First-principles data

1. H atom transfer from adsorbed CH₃CH(CH₂)CH₃ to the Al-terminated NiAl(100) surface, leaving CH₃C(CH₂)CH₃*: rev-vdW-DF2 (remark: not checked against measurements) ΔrE for separately adsorbed species -0.30 eV
2. SiO₂(0001) (α-quartz, bare, siloxane termination), reaction H2 → H* + H* (dissociative adsorption), 1.44 nm² cell: HSE06-D3(BJ)//r²SCAN+rVV10 (remark: not checked against measurements; another bond may react more easily; may be largely strain) E(product) − E(separated reactants) 2.37 eV
3. COOH* → CO* + OH* on Al-terminated Ni₂Al₃(10-11): rev-vdW-DF2 (remark: not checked against measurements) ΔrE for separately adsorbed species -0.99 eV
4. the reaction CH2OH* → HCHO* + H* on N-terminated ε-TaN(10-11): r²SCAN+rVV10//rev-vdW-DF2 (remark: not checked against measurements) ΔrE for separately adsorbed species -1.93 eV
5. cleavage of CF₂C(O)CC(CF₃)O* into CF₂C(O)CC(CF₂)O* and F* on Al/Cu-terminated η2-CuAl(001) (setting with b shortest and a longest): r²SCAN+rVV10//rev-vdW-DF2 (remark: not checked against measurements) ΔrE for separately adsorbed species -1.12 eV
6. bare GaSb(110) surface, etch step (*Sb)2(*SbF)GaF → the surface without it + GaF(g) (GaF leaving; once the site has reacted with 1 F2), 1.58 nm² cell: HSE06-D3(BJ)//r²SCAN+rVV10 (remark: not checked against measurements; it's only for a move to another site) energy change of the surface reaction up to the adsorbed products, without desorption 0.98 eV
7. CH₃CH₂OH* → CH₃CH₂O* + H* on acac-precovered Mo(110) (2.3 acac/nm²), 1.75 nm² cell, acac: acetylacetonate: optB88-vdW//rev-vdW-DF2 (remark: not checked against measurements; the layer has a lower arrangement that the search missed) ΔrE for separately adsorbed species -1.38 eV
8. the reaction Rh(CF3C(O)CC(CF3)O)* → Rh* + CF3C(O)CC(CF3)O* on Rh(100): r²SCAN+rVV10//rev-vdW-DF2 (remark: this method puts whole depositions too far uphill; a bond is so stretched that an adsorbate may be little more than its pieces; a ligand is bound by another atom than usual) ΔrE for separately adsorbed species -0.10 eV
9. the reaction Al(CH3)3Br* + ZrBr3* → Al(CH3)2Br* + Zr(CH3)Br3* on Al-terminated D023-ZrAl3(110): rev-vdW-DF2 (remark: this method puts whole depositions too far uphill) ΔrE for separately adsorbed species -1.10 eV
10. Ge(111), with one Br on each top Ge atom, etch step (*Ge)3GeBr + NH3(g) → (*Ge)3Ge(NH2) + HBr(g) (NH3 replacing Br), 1.25 nm² cell: HSE06-D3(BJ)//r²SCAN+rVV10 (remark: not checked against measurements; other bonds change too) reaction energy from the separated reactants to the separated products 0.88 eV, reaction energy with products still adsorbed, relative to the separated reactants 0.50 eV, ΔE_des of the gaseous product 0.38 eV
11. the reaction HCHO* → HCO* + H* on Ru(0001) precovered with 5.9 C2H5 per nm², 1.02 nm² cell: RPBE//rev-vdW-DF2 (remark: not checked against measurements; the layer rearranges into a higher form than its reference, and a lower one may exist; an adsorbed state may be short-lived) ΔrE for separately adsorbed species -0.28 eV
12. reaction HI* → H* + I* on Ir(111) precovered with 2.5 Me-amd per nm², 1.61 nm² cell, Me-amd: N,N'-dimethylacetamidinate: optB88-vdW//rev-vdW-DF2 (remark: not checked against measurements) ΔrE for separately adsorbed species -1.59 eV
13. scission of surface-bound SiF₂N(CH₃)₂ into surface-bound N(CH₃)₂ and SiF₂ on the Si/Ti termination of Ti₅Si₃(0001): rev-vdW-DF2 (remark: not checked against measurements; the program warned about an electronic state) ΔrE for separately adsorbed species -0.09 eV
14. reaction Hf(MeCp)2(NH)* + H* → Hf(MeCp)(NH)* + MeCpH* on Hf/N-terminated HfN(100), MeCpH: 1-methylcyclopentadiene: optB88-vdW//rev-vdW-DF2 (remark: this method puts whole depositions too far uphill; an adsorbate's ring lies on the surface, and has nearly left its metal) ΔrE for separately adsorbed species 0.46 eV
15. reaction TaI* → Ta* + I* on Al-terminated Al₃Ta(110) precovered with 17.2 Al per nm², 1.4 nm² cell: r²SCAN+rVV10//rev-vdW-DF2 (remark: this method puts whole depositions too far uphill; the surface itself rearranges; an adsorbed state may be short-lived) ΔrE for separately adsorbed species 0.94 eV
16. the reaction SiH3Cl* → SiH2Cl* + H* on Si-terminated IrSi(011) (axes b < a < c) precovered with 5.1 F per nm², 1.57 nm² cell: optB88-vdW//rev-vdW-DF2 (remark: not checked against measurements; it may split as it lands) ΔrE for separately adsorbed species -1.09 eV
17. Si0.5Ge0.5(100)-(2×1), with one Cl on each dimer atom, etch step Cl(g) → Cl (on its neighbour Si), with none of the surface's bonds parted (the first reaction of Cl• near the Si-Si back bond of (*Ge)(*GeCl)(*Si)SiCl), 1.22 nm² cell: HSE06-D3(BJ)//r²SCAN+rVV10 (remark: not checked against measurements; its electronic state is in doubt; one random arrangement of the alloy; without the halogen atom's spin-orbit coupling) energy of the product relative to the separated reactants -1.20 eV
18. reaction Al(CH3CH(CH2)CH3)(Cp)* → Al(CH3CH(CH2)CH3)* + (Cp)* on Al/Cu-terminated θ-CuAl2(101): RPBE//rev-vdW-DF2 (remark: this method puts whole depositions too far uphill) ΔrE for separately adsorbed species -0.24 eV
19. surface reaction SiCl₂OCH₃(a) → SiClOCH₃(a) + Cl(a) on the Si termination of HfSi(210) (unit cell axes b < c < a): r²SCAN+rVV10//rev-vdW-DF2 (remark: not checked against measurements) ΔrE for separately adsorbed species -0.10 eV
20. SiF₂I(ads) → SiFI(ads) + F(ads) on tetragonal MoSi₂(110) (Mo/Si termination): optB88-vdW//rev-vdW-DF2 (remark: not checked against measurements) ΔrE for separately adsorbed species 0.87 eV
21. the reaction cyclo[C(CH3)(NCH3)N(CH3)SiH]* → SiHC(CH3)(NCH3)2* on Co(0001): r²SCAN+rVV10//rev-vdW-DF2 (remark: not checked against measurements; its magnetic state may differ from rev-vdW-DF2's) ΔrE for separately adsorbed species 0.84 eV
22. clean Si(001)-(2×1), reaction B2H6(g) → BH3* + BH3* (dissociative adsorption; the two halves go to opposite ends of two neighbouring dimers) at whichever two nearby dimer atoms give the lowest path (bare Si and bare Si), 2.36 nm² cell: HSE06-D3(BJ)//r²SCAN+rVV10 (remark: not checked against measurements) E(product) − E(separated reactants) -1.31 eV
23. scission of surface-bound CHC(CH)O into surface-bound CHCO and CH on the Al/Ru termination of RuAl(110): rev-vdW-DF2 (remark: not checked against measurements) ΔrE for separately adsorbed species -0.67 eV
24. dimerized diamond(100)-(2×1) surface with a full monolayer of H, one per dimer atom, etch step (*C)2(*CH)CH → the surface without it + CH2(g) (CH2 leaving, with its neighbour's H), 1.01 nm² cell: ωB97M-V//r²SCAN+rVV10 (remark: r2SCAN+rVV10 missed its lab check on desorption; for the first to leave a perfect terrace; its electronic state is in doubt; other bonds change too) ΔEr for forming the separated products 11.44 eV